Computed values

[transition-state theory with Eckart tunneling on PW6B95-D3(BJ)//ωB97X-D3(BJ)] ligand exchange Zr(N(CH3)2)4 + Si2H6 → ZrH(N(CH3)2)3 + CH3N(CH3)SiH2SiH3 in the gas phase (remark: not checked against measurements): log10 of the rate constant in cm³ molecule⁻¹ s⁻¹ (100 °C, high-pressure limit) = -17.6, log10 of the rate constant in cm³ molecule⁻¹ s⁻¹ (200 °C, high-pressure limit) = -17.2, log10 of the rate constant in cm³ molecule⁻¹ s⁻¹ (300 °C, high-pressure limit) = -16.9, log10 of the rate constant in cm³ molecule⁻¹ s⁻¹ (400 °C, high-pressure limit) = -16.7
[transition-state theory with Eckart tunneling on r²SCAN-D4//ωB97X-D3(BJ)] gas-phase reaction Ta(CH3O)Cl4 + CH3OH → Ta(CH3O)2Cl3 + HCl (remark: the same calculation in ωB97M-V missed its lab check on rates; overstated, as the saddle lies below the reactants): log10 of the rate constant in cm³ molecule⁻¹ s⁻¹ (100 °C, high-pressure limit) = -12.3, log10 of the rate constant in cm³ molecule⁻¹ s⁻¹ (200 °C, high-pressure limit) = -12.8, log10 of the rate constant in cm³ molecule⁻¹ s⁻¹ (300 °C, high-pressure limit) = -13.1, log10 of the rate constant in cm³ molecule⁻¹ s⁻¹ (400 °C, high-pressure limit) = -13.2
[transition-state theory with Eckart tunneling on PBE0-D3(BJ)//ωB97X-D3(BJ)] gas-phase ligand exchange between Sn(CH3)4 and SiH2Cl2 to form Sn(CH3)3Cl and SiH2ClCH3 (remark: not checked against measurements; part of the path wasn't followed, so the barrier may be higher): log10 of the rate constant in cm³ molecule⁻¹ s⁻¹ (100 °C, high-pressure limit) = -35.1, log10 of the rate constant in cm³ molecule⁻¹ s⁻¹ (200 °C, high-pressure limit) = -30.8, log10 of the rate constant in cm³ molecule⁻¹ s⁻¹ (300 °C, high-pressure limit) = -28.0, log10 of the rate constant in cm³ molecule⁻¹ s⁻¹ (400 °C, high-pressure limit) = -26.0
[transition-state theory with Eckart tunneling on r²SCAN-D4//ωB97X-D3(BJ)] gas-phase reaction of ZrCl4 with CH3CH(CH3)OH to form Zr(CH3CH(CH3)O)Cl3 by proton transfer and HCl elimination (remark: the same calculation in ωB97M-V missed its lab check on rates): log10 of the rate constant in cm³ molecule⁻¹ s⁻¹ (100 °C, high-pressure limit) = -13.0, log10 of the rate constant in cm³ molecule⁻¹ s⁻¹ (200 °C, high-pressure limit) = -13.3, log10 of the rate constant in cm³ molecule⁻¹ s⁻¹ (300 °C, high-pressure limit) = -13.6, log10 of the rate constant in cm³ molecule⁻¹ s⁻¹ (400 °C, high-pressure limit) = -13.7
[transition-state theory with Eckart tunneling on PBE0-D3(BJ)//ωB97X-D3(BJ)] gas-phase protolysis WH2Cp2 + (CH3)3CNH2 → WH((CH3)3CNH)Cp2 + H2 (remark: the same calculation in ωB97M-V missed its lab check on rates): log10 of the rate constant in cm³ molecule⁻¹ s⁻¹ (100 °C, high-pressure limit) = -52.5, log10 of the rate constant in cm³ molecule⁻¹ s⁻¹ (200 °C, high-pressure limit) = -44.7, log10 of the rate constant in cm³ molecule⁻¹ s⁻¹ (300 °C, high-pressure limit) = -39.5, log10 of the rate constant in cm³ molecule⁻¹ s⁻¹ (400 °C, high-pressure limit) = -35.9
[transition-state theory with Eckart tunneling on PBE0-D3(BJ)//ωB97X-D3(BJ)] the gas-phase protolysis Pt(OH)F5 + H2O → Pt(OH)2F4 + HF (remark: the same calculation in ωB97M-V missed its lab check on rates; strong spin-orbit coupling is left out): log10 of the rate constant in cm³ molecule⁻¹ s⁻¹ (100 °C, high-pressure limit) = -20.3, log10 of the rate constant in cm³ molecule⁻¹ s⁻¹ (200 °C, high-pressure limit) = -18.6, log10 of the rate constant in cm³ molecule⁻¹ s⁻¹ (300 °C, high-pressure limit) = -17.5, log10 of the rate constant in cm³ molecule⁻¹ s⁻¹ (400 °C, high-pressure limit) = -16.7
[transition-state theory with Eckart tunneling on r²SCAN-D4//ωB97X-D3(BJ)] gas-phase ligand exchange Ti(N(CH3)2)3Cp + Si2H6 → TiH(N(CH3)2)2Cp + CH3N(CH3)SiH2SiH3 (remark: not checked against measurements): log10 of the rate constant in cm³ molecule⁻¹ s⁻¹ (100 °C, high-pressure limit) = -24.5, log10 of the rate constant in cm³ molecule⁻¹ s⁻¹ (200 °C, high-pressure limit) = -22.8, log10 of the rate constant in cm³ molecule⁻¹ s⁻¹ (300 °C, high-pressure limit) = -21.6, log10 of the rate constant in cm³ molecule⁻¹ s⁻¹ (400 °C, high-pressure limit) = -20.8
[transition-state theory with Eckart tunneling on r²SCAN-D4//ωB97X-D3(BJ)] silyl-transfer reaction RhCl3 + SiHCl3 → Rh(SiCl3)Cl2 + HCl in the gas phase (remark: not checked against measurements; a ground state's spin is unsure; overstated, as the saddle lies below the reactants): log10 of the rate constant in cm³ molecule⁻¹ s⁻¹ (100 °C, high-pressure limit) = -9.6, log10 of the rate constant in cm³ molecule⁻¹ s⁻¹ (200 °C, high-pressure limit) = -9.6, log10 of the rate constant in cm³ molecule⁻¹ s⁻¹ (300 °C, high-pressure limit) = -9.5, log10 of the rate constant in cm³ molecule⁻¹ s⁻¹ (400 °C, high-pressure limit) = -9.6
[transition-state theory with Eckart tunneling on PBE0-D3(BJ)//ωB97X-D3(BJ)] gas-phase reaction Al(CH3)2Cl + H2O2 → Al(CH3)(OOH)Cl + CH4 (remark: the same calculation in ωB97M-V missed its lab check on rates): log10 of the rate constant in cm³ molecule⁻¹ s⁻¹ (100 °C, high-pressure limit) = -13.3, log10 of the rate constant in cm³ molecule⁻¹ s⁻¹ (200 °C, high-pressure limit) = -13.5, log10 of the rate constant in cm³ molecule⁻¹ s⁻¹ (300 °C, high-pressure limit) = -13.5, log10 of the rate constant in cm³ molecule⁻¹ s⁻¹ (400 °C, high-pressure limit) = -13.5
[transition-state theory with Eckart tunneling on PBE0-D3(BJ)//ωB97X-D3(BJ)] the gas-phase abstraction Ir(acac)3 + OH → Ir(CH3C(O)CHC(CH2)O)(acac)2 + H2O, acac: acetylacetonate (remark: not checked against measurements): log10 of the rate constant in cm³ molecule⁻¹ s⁻¹ (100 °C, high-pressure limit) = -10.4, log10 of the rate constant in cm³ molecule⁻¹ s⁻¹ (200 °C, high-pressure limit) = -10.9, log10 of the rate constant in cm³ molecule⁻¹ s⁻¹ (300 °C, high-pressure limit) = -11.2, log10 of the rate constant in cm³ molecule⁻¹ s⁻¹ (400 °C, high-pressure limit) = -11.4
[transition-state theory with Eckart tunneling on PW6B95-D3(BJ)//ωB97X-D3(BJ)] gas-phase reaction Ir(OH)3F3 + H2O → Ir(OH)4F2 + HF (remark: the same calculation in ωB97M-V missed its lab check on rates; strong spin-orbit coupling is left out): log10 of the rate constant in cm³ molecule⁻¹ s⁻¹ (100 °C, high-pressure limit) = -33.3, log10 of the rate constant in cm³ molecule⁻¹ s⁻¹ (200 °C, high-pressure limit) = -29.0, log10 of the rate constant in cm³ molecule⁻¹ s⁻¹ (300 °C, high-pressure limit) = -26.2, log10 of the rate constant in cm³ molecule⁻¹ s⁻¹ (400 °C, high-pressure limit) = -24.2
[transition-state theory with Eckart tunneling on PBE0-D3(BJ)//ωB97X-D3(BJ)] the gas-phase reaction CH3C(O)OH + SiCl(OSiH3)3 → HCl + Si(OSiH3)3(OC(O)(CH3)), second reactant: a molecular model of a chloride; surface modeled: silica (remark: not checked against measurements): log10 of the rate constant in cm³ molecule⁻¹ s⁻¹ (100 °C, high-pressure limit) = -25.9, log10 of the rate constant in cm³ molecule⁻¹ s⁻¹ (200 °C, high-pressure limit) = -23.8, log10 of the rate constant in cm³ molecule⁻¹ s⁻¹ (300 °C, high-pressure limit) = -22.4, log10 of the rate constant in cm³ molecule⁻¹ s⁻¹ (400 °C, high-pressure limit) = -21.4
[transition-state theory with Eckart tunneling on PBE0-D3(BJ)//ωB97X-D3(BJ)] the gas-phase protolysis WO2Cl2 + HBr → WO2BrCl + HCl (remark: the same calculation in ωB97M-V missed its lab check on rates): log10 of the rate constant in cm³ molecule⁻¹ s⁻¹ (100 °C, high-pressure limit) = -19.6, log10 of the rate constant in cm³ molecule⁻¹ s⁻¹ (200 °C, high-pressure limit) = -18.3, log10 of the rate constant in cm³ molecule⁻¹ s⁻¹ (300 °C, high-pressure limit) = -17.4, log10 of the rate constant in cm³ molecule⁻¹ s⁻¹ (400 °C, high-pressure limit) = -16.8
[transition-state theory with Eckart tunneling on r²SCAN-D4//ωB97X-D3(BJ)] gas-phase reaction of HfI4 with CH3CH(CH3)OH to form Hf(CH3CH(CH3)O)I3 by proton transfer and HI elimination (remark: the same calculation in ωB97M-V missed its lab check on rates): log10 of the rate constant in cm³ molecule⁻¹ s⁻¹ (100 °C, high-pressure limit) = -13.5, log10 of the rate constant in cm³ molecule⁻¹ s⁻¹ (200 °C, high-pressure limit) = -13.8, log10 of the rate constant in cm³ molecule⁻¹ s⁻¹ (300 °C, high-pressure limit) = -13.9, log10 of the rate constant in cm³ molecule⁻¹ s⁻¹ (400 °C, high-pressure limit) = -14.0
[transition-state theory with Eckart tunneling on PW6B95-D3(BJ)//ωB97X-D3(BJ)] gas-phase abstraction Mo((CH3)3CN)2Cl2 + SiH3 → Mo((CH3)3CN)2Cl + SiH3Cl (remark: not checked against measurements; overstated, as the saddle lies below the reactants): log10 of the rate constant in cm³ molecule⁻¹ s⁻¹ (100 °C, high-pressure limit) = -9.4, log10 of the rate constant in cm³ molecule⁻¹ s⁻¹ (200 °C, high-pressure limit) = -9.6, log10 of the rate constant in cm³ molecule⁻¹ s⁻¹ (300 °C, high-pressure limit) = -10.1, log10 of the rate constant in cm³ molecule⁻¹ s⁻¹ (400 °C, high-pressure limit) = -10.6
[transition-state theory with Eckart tunneling on r²SCAN-D4//ωB97X-D3(BJ)] gas-phase reaction TaHCl4 + H2 → TaH2Cl3 + HCl (remark: the same calculation in ωB97M-V missed its lab check on rates): log10 of the rate constant in cm³ molecule⁻¹ s⁻¹ (100 °C, high-pressure limit) = -30.8, log10 of the rate constant in cm³ molecule⁻¹ s⁻¹ (200 °C, high-pressure limit) = -26.8, log10 of the rate constant in cm³ molecule⁻¹ s⁻¹ (300 °C, high-pressure limit) = -24.1, log10 of the rate constant in cm³ molecule⁻¹ s⁻¹ (400 °C, high-pressure limit) = -22.2
[transition-state theory with Eckart tunneling on r²SCAN-D4//ωB97X-D3(BJ)] the gas-phase insertion Sn(CH3)4 + SiHCl → Sn(SiHClCH3)(CH3)3 (remark: the same calculation in ωB97M-V missed its lab check on rates; may be far slower at low pressure): log10 of the rate constant in cm³ molecule⁻¹ s⁻¹ (100 °C, high-pressure limit) = -13.7, log10 of the rate constant in cm³ molecule⁻¹ s⁻¹ (200 °C, high-pressure limit) = -13.8, log10 of the rate constant in cm³ molecule⁻¹ s⁻¹ (300 °C, high-pressure limit) = -13.8, log10 of the rate constant in cm³ molecule⁻¹ s⁻¹ (400 °C, high-pressure limit) = -13.8
[transition-state theory with Eckart tunneling on r²SCAN-D4//ωB97X-D3(BJ)] gas-phase reaction between RuOF4 and HI yielding the addition product Ru(OH)F4I (remark: not checked against measurements; spin-contaminated; needs a change of spin, so may be far slower; may be far slower at low pressure; a path in another spin may be far faster): log10 of the rate constant in cm³ molecule⁻¹ s⁻¹ (100 °C, singlet path, high-pressure limit) = -23.5, log10 of the rate constant in cm³ molecule⁻¹ s⁻¹ (200 °C, singlet path, high-pressure limit) = -21.4, log10 of the rate constant in cm³ molecule⁻¹ s⁻¹ (300 °C, singlet path, high-pressure limit) = -19.9, log10 of the rate constant in cm³ molecule⁻¹ s⁻¹ (400 °C, singlet path, high-pressure limit) = -18.8
[transition-state theory with Eckart tunneling on PW6B95-D3(BJ)//ωB97X-D3(BJ)] formation of atomic Cu and GeH3Cl from CuCl and GeH3 by gas-phase abstraction (remark: not checked against measurements; overstated, as the saddle lies below the reactants): log10 of the rate constant in cm³ molecule⁻¹ s⁻¹ (100 °C, high-pressure limit) = -9.5, log10 of the rate constant in cm³ molecule⁻¹ s⁻¹ (200 °C, high-pressure limit) = -9.4, log10 of the rate constant in cm³ molecule⁻¹ s⁻¹ (300 °C, high-pressure limit) = -9.4, log10 of the rate constant in cm³ molecule⁻¹ s⁻¹ (400 °C, high-pressure limit) = -9.6
[transition-state theory with Eckart tunneling on r²SCAN-D4//ωB97X-D3(BJ)] gas-phase reaction of ZrF4 with HN(CH3)2 to form Zr(N(CH3)2)F3 by proton transfer and HF elimination (remark: the same calculation in ωB97M-V missed its lab check on rates): log10 of the rate constant in cm³ molecule⁻¹ s⁻¹ (100 °C, high-pressure limit) = -24.2, log10 of the rate constant in cm³ molecule⁻¹ s⁻¹ (200 °C, high-pressure limit) = -21.6, log10 of the rate constant in cm³ molecule⁻¹ s⁻¹ (300 °C, high-pressure limit) = -20.0, log10 of the rate constant in cm³ molecule⁻¹ s⁻¹ (400 °C, high-pressure limit) = -18.9
[transition-state theory with Eckart tunneling on CCSD(T)//ωB97X-D3(BJ)] gas-phase ligand exchange between SiH2I2 and SnCl4 to form SiHClI2 and SnHCl3 (remark: not checked against measurements; its basis overbinds saddles with such heavy atoms, so the barrier is probably too low): log10 of the rate constant in cm³ molecule⁻¹ s⁻¹ (100 °C, high-pressure limit) = -33.1, log10 of the rate constant in cm³ molecule⁻¹ s⁻¹ (200 °C, high-pressure limit) = -29.4, log10 of the rate constant in cm³ molecule⁻¹ s⁻¹ (300 °C, high-pressure limit) = -27.0, log10 of the rate constant in cm³ molecule⁻¹ s⁻¹ (400 °C, high-pressure limit) = -25.3
[transition-state theory with Eckart tunneling on ωB97M-V//ωB97X-D3(BJ)] gas-phase reaction W(OH)2Br3 + H2O → W(OH)3Br2 + HBr (remark: this method missed its lab check on rates; strong spin-orbit coupling is left out): log10 of the rate constant in cm³ molecule⁻¹ s⁻¹ (100 °C, high-pressure limit) = -15.6, log10 of the rate constant in cm³ molecule⁻¹ s⁻¹ (200 °C, high-pressure limit) = -15.2, log10 of the rate constant in cm³ molecule⁻¹ s⁻¹ (300 °C, high-pressure limit) = -14.9, log10 of the rate constant in cm³ molecule⁻¹ s⁻¹ (400 °C, high-pressure limit) = -14.7
[transition-state theory with Eckart tunneling on ωB97M-V//ωB97X-D3(BJ)] gas-phase ligand exchange between W(CH3)6 and GeH4 to form WH(CH3)5 and GeH3CH3 (remark: not checked against measurements): log10 of the rate constant in cm³ molecule⁻¹ s⁻¹ (100 °C, high-pressure limit) = -27.3, log10 of the rate constant in cm³ molecule⁻¹ s⁻¹ (200 °C, high-pressure limit) = -24.7, log10 of the rate constant in cm³ molecule⁻¹ s⁻¹ (300 °C, high-pressure limit) = -23.0, log10 of the rate constant in cm³ molecule⁻¹ s⁻¹ (400 °C, high-pressure limit) = -21.7
[transition-state theory with Eckart tunneling on PW6B95-D3(BJ)//ωB97X-D3(BJ)] gas-phase reaction of RuF5 with (CH3)2NNH2 to form Ru(CH3N(CH3)NH)F4 by proton transfer and HF elimination (remark: the same calculation in ωB97M-V missed its lab check on rates; in ωB97M-V at 300 °C it's limited by collisions, so only an upper bound; needs a change of spin, so may be far slower; overstated, as the saddle lies below the reactants): log10 of the rate constant in cm³ molecule⁻¹ s⁻¹ (100 °C, quartet path, high-pressure limit) = -9.5, log10 of the rate constant in cm³ molecule⁻¹ s⁻¹ (200 °C, quartet path, high-pressure limit) = -9.4, log10 of the rate constant in cm³ molecule⁻¹ s⁻¹ (300 °C, quartet path, high-pressure limit) = -9.4, log10 of the rate constant in cm³ molecule⁻¹ s⁻¹ (400 °C, quartet path, high-pressure limit) = -9.4
[transition-state theory with Eckart tunneling on r²SCAN-D4//ωB97X-D3(BJ)] gas-phase abstraction Ru(cod)(CO)3 + NH2 → Ru(cyclo[CH2CH2CHCHCH2CHCHCH])(CO)3 + NH3, cod: 1,5-cyclooctadiene (remark: not checked against measurements): log10 of the rate constant in cm³ molecule⁻¹ s⁻¹ (100 °C, high-pressure limit) = -11.7, log10 of the rate constant in cm³ molecule⁻¹ s⁻¹ (200 °C, high-pressure limit) = -12.0, log10 of the rate constant in cm³ molecule⁻¹ s⁻¹ (300 °C, high-pressure limit) = -12.2, log10 of the rate constant in cm³ molecule⁻¹ s⁻¹ (400 °C, high-pressure limit) = -12.3
[transition-state theory with Eckart tunneling on ωB97M-V//ωB97X-D3(BJ)] the gas-phase ligand exchange Cu(hfac)(cod) + AlH3 → CuH(cod) + AlH2(hfac), cod: 1,5-cyclooctadiene, hfac: hexafluoroacetylacetonate (remark: not checked against measurements; in ωB97M-V at 300 °C it's limited by collisions, so only an upper bound; overstated, as the saddle lies below the reactants): log10 of the rate constant in cm³ molecule⁻¹ s⁻¹ (100 °C, high-pressure limit) = -9.4, log10 of the rate constant in cm³ molecule⁻¹ s⁻¹ (200 °C, high-pressure limit) = -9.3, log10 of the rate constant in cm³ molecule⁻¹ s⁻¹ (300 °C, high-pressure limit) = -9.3, log10 of the rate constant in cm³ molecule⁻¹ s⁻¹ (400 °C, high-pressure limit) = -9.3
[transition-state theory with Eckart tunneling on ωB97M-V//ωB97X-D3(BJ)] the gas-phase oxidative addition Ir(hfac)(CO)2 + N2H4 → Ir(hfac)(NH2)2(CO)2, hfac: hexafluoroacetylacetonate (remark: this method missed its lab check on rates; spin-contaminated; may be far slower at low pressure): log10 of the rate constant in cm³ molecule⁻¹ s⁻¹ (100 °C, high-pressure limit) = -40.1, log10 of the rate constant in cm³ molecule⁻¹ s⁻¹ (200 °C, high-pressure limit) = -34.7, log10 of the rate constant in cm³ molecule⁻¹ s⁻¹ (300 °C, high-pressure limit) = -31.1, log10 of the rate constant in cm³ molecule⁻¹ s⁻¹ (400 °C, high-pressure limit) = -28.6
[transition-state theory with Eckart tunneling on ωB97M-V//ωB97X-D3(BJ)] gas-phase reaction MoBr4 + CH3OH → Mo(CH3O)Br3 + HBr (remark: this method missed its lab check on rates): log10 of the rate constant in cm³ molecule⁻¹ s⁻¹ (100 °C, high-pressure limit) = -15.2, log10 of the rate constant in cm³ molecule⁻¹ s⁻¹ (200 °C, high-pressure limit) = -14.9, log10 of the rate constant in cm³ molecule⁻¹ s⁻¹ (300 °C, high-pressure limit) = -14.6, log10 of the rate constant in cm³ molecule⁻¹ s⁻¹ (400 °C, high-pressure limit) = -14.4
[transition-state theory with Eckart tunneling on ωB97M-V//ωB97X-D3(BJ)] gas-phase ligand exchange between SnH3(CH3) and AlH3 to form SnH4 and AlH2(CH3) (remark: not checked against measurements): log10 of the rate constant in cm³ molecule⁻¹ s⁻¹ (100 °C, high-pressure limit) = -19.9, log10 of the rate constant in cm³ molecule⁻¹ s⁻¹ (200 °C, high-pressure limit) = -18.4, log10 of the rate constant in cm³ molecule⁻¹ s⁻¹ (300 °C, high-pressure limit) = -17.5, log10 of the rate constant in cm³ molecule⁻¹ s⁻¹ (400 °C, high-pressure limit) = -16.8
[transition-state theory with Eckart tunneling on PW6B95-D3(BJ)//ωB97X-D3(BJ)] silyl-transfer reaction In(CH3)3 + Si2Cl6 → In(SiCl3)(CH3)2 + SiCl3CH3 in the gas phase (remark: not checked against measurements; a lower saddle may exist): log10 of the rate constant in cm³ molecule⁻¹ s⁻¹ (100 °C, high-pressure limit) = -27.9, log10 of the rate constant in cm³ molecule⁻¹ s⁻¹ (200 °C, high-pressure limit) = -25.4, log10 of the rate constant in cm³ molecule⁻¹ s⁻¹ (300 °C, high-pressure limit) = -23.8, log10 of the rate constant in cm³ molecule⁻¹ s⁻¹ (400 °C, high-pressure limit) = -22.6
[transition-state theory with Eckart tunneling on ωB97M-V//ωB97X-D3(BJ)] gas-phase protolysis SiH(N(CH3)2)3 + HCl → SiCl(N(CH3)2)3 + H2 (remark: this method missed its lab check on rates): log10 of the rate constant in cm³ molecule⁻¹ s⁻¹ (100 °C, high-pressure limit) = -29.1, log10 of the rate constant in cm³ molecule⁻¹ s⁻¹ (200 °C, high-pressure limit) = -25.7, log10 of the rate constant in cm³ molecule⁻¹ s⁻¹ (300 °C, high-pressure limit) = -23.5, log10 of the rate constant in cm³ molecule⁻¹ s⁻¹ (400 °C, high-pressure limit) = -21.8
[transition-state theory with Eckart tunneling on r²SCAN-D4//ωB97X-D3(BJ)] gas-phase reaction Si(CH3)3(NHSi(CH3)3) + SiCl(OSiH3)3 → SiCl(CH3)3 + Si(CH3)3(NHSi(OSiH3)3), second reactant: a molecular model of a chloride; surface modeled: silica (remark: not checked against measurements; part of the path wasn't followed, so the barrier may be higher): log10 of the rate constant in cm³ molecule⁻¹ s⁻¹ (100 °C, high-pressure limit) = -30.9, log10 of the rate constant in cm³ molecule⁻¹ s⁻¹ (200 °C, high-pressure limit) = -28.3, log10 of the rate constant in cm³ molecule⁻¹ s⁻¹ (300 °C, high-pressure limit) = -26.6, log10 of the rate constant in cm³ molecule⁻¹ s⁻¹ (400 °C, high-pressure limit) = -25.3